Simulation summary

At the r2SCAN+rVV10 level, MgGe2B12 (C2/m) shows a net moment of 0.0 μB/atom.